First-principles data

When Ta2Ir2InSb in P-4m2 is calculated with r2SCAN+rVV10, the mean atomic volume is 19.6 Å^3/atom.